4H-silicon carbide in No. 186, C-site La (LaC), 4H, La on the C(h) site, relaxed off-center, q = +2, 1 unpaired electron
functional: r²SCAN
lanthanum–silicon separation for the 4th closest Si in the combined coordination environment of La and its unrelaxed site: 2.72 Å
stretching constant k(La–Si) for the 4th nearest Si among atoms neighboring La or its starting site: 10.1 eV/Å²
interatomic distance between La and the 3rd through 4th nearest of the carbon atoms neighboring it or its unrelaxed position: 2.74 Å
longitudinal spring constant between lanthanum and its 3rd through 4th nearest carbon atoms among the neighbors of its relaxed and initial positions: 1.5 eV/Å²